Calculated properties

r²SCAN+rVV10 predicts that the ligand transfer O* + Hacnac → O-H* + acnac* (acnac = 4-iminopent-2-en-2-olate), which hands acnac to a top Y atom (originally bonded to 5 O) on bare bixbyite Y₂O₃(111) surface (periodic surface cell, 1.94 nm² in area) (remark: the ligand ends on another atom) has a nitrogen-yttrium distance in the product between the atoms that were meant to bond of 4.47 Å and a bond length of the newly formed H–O bond in the product state of 0.96 Å.